First-principles data

With r2SCAN meta-GGA, we obtain for the (110) surface of cubic TiRu2Si (titanium ruthenium silicide) in Fm-3m (10.5-Å-thick slab) an E_vac − EF of 4.3 eV.

Calculations on the neutral Ir vacancy (V_Ir) in tetragonal intermetallic SrTaIr in P4/nmm (24 atoms per supercell) with DFT-LDA yield a mean density of states in a window of roughly ±0.4 eV centred on EF of 0.808 states/eV per atom.

With HSE06 hybrid DFT, we obtain for the (11-20) surface of trigonal CdHgTe2 (cadmium mercury telluride) in P3m1 (11.5-Å-thick slab) a calculated bandgap energy of 1.6 eV.

With PET-OMat-S (machine-learned potential), we obtain for the neutral Cu vacancy (V_Cu) in tetragonal intermetallic Mn4CuAl5 in P4/mmm (40-atom supercell, referenced to the pure elements) a ΔEf of 0.7 eV.

Calculations on substitutional Rh on the Ge site (Rh_Ge) in alpha-quartz germania in P3121 (with 16.7% rhodium) with r2SCAN+SOC yield a total magnetization of the cell of 0.994 μ_B, a maximum spin magnetic moment on a single atom of 0.623 μ_B and a max. abs. orbital moment on a single atom of 0.012 μ_B.

Calculations on tetragonal intermetallic CrMn2Ni(110) surface in P4/mmm (8.2-Å-thick slab) with optB88-vdW (remark: doubtful) yield a mean density of states in a window of roughly ±0.2 eV centred on EF of 0.724 states/eV per atom, an electron spin polarization in an energy window around EF of -33.08 % and a maximum spin magnetic moment on a single atom of 3.065 μ_B.

With TPSS, we obtain for GaAl3As3Sb in P3m1 a directionally averaged hole effective mass (harmonic mean) of 0.236 m0.

With DFT (PBEsol), we obtain for RuRh2Co2Al5 in Cm (remark: without LO-TO splitting) a highest phonon wavenumber at q = 0 (without LO–TO splitting) of 388 1/cm.

Calculations on a neutral Te-on-P antisite in La2PTe in R3m (28-atom cell) with HSE06 hybrid DFT yield a mean density of states in a window of roughly ±0.4 eV centred on EF of 0.436 states/eV per atom.

Calculations on rhombohedral intermetallic BaPdAgZn(11-20) surface in R3m (6.7-Å-thick slab) with MACE-MPA-0 (machine-learned potential) yield a γ_surf of 0.6 J m⁻².

With mBEEF, we obtain for CsKOs2F12 in R-3m an E_form of -2.3 eV atom⁻¹.

Calculations on tetragonal intermetallic Hf2Pt3(001) surface in I4/mmm (14.6-Å-thick slab) with N12 yield an E_vac − EF of 4.8 eV.